Calculated properties

1. vacant O site with NH introduced, near the interface of amorphous HfO2 on amorphous SiO2, at a depth of 1.2 Å in amorphous HfO2 from interface 1: HISS (remark: one site in one model; a metastable level in HSE06; the passivant doesn't stay bonded at the defect; includes a wider rearrangement of the stack; the same calculation in HSE06 missed its lab check) transition level above valence band of amorphous HfO2 (+3/+2) 2.72 eV
2. interstitial O near the interface of amorphous HfO2 on amorphous Al2O3, 1.9 Å into the amorphous Al2O3 from interface 1, bonded to 1 Al + 2 Hf at charge +2, bonded to 2 Al + 1 Hf at charge -2: HSE06 (remark: one site in one model; a metastable level; the defect moves or rebonds away from this site; not converged with the cell's size; its depth differs with its charge; this method missed its lab check) transition level above valence band of amorphous HfO2 (-1/-2) 1.89 eV, transition level below conduction band of amorphous HfO2 (-1/-2) 3.66 eV, transition level above valence band of amorphous Al2O3 (-1/-2) 1.97 eV, transition level below conduction band of amorphous Al2O3 (-1/-2) 3.47 eV